DFT results

1. the reaction SiI3OC(CH3)(CHC(CH3)(O))* → SiI2OC(CH3)(CHC(CH3)(O))* + I* on Si-terminated NiSi2(111): harmonic transition-state theory on optB88-vdW//rev-vdW-DF2 (remark: the same calculation in rev-vdW-DF2 missed its lab check on barriers; a lower, chelated state may have been missed) log10 of the forward rate constant in s⁻¹ at 200 °C 8.3, log10 of the forward rate constant in s⁻¹ at 300 °C 9.2, log10 of the forward rate constant in s⁻¹ at 400 °C 9.8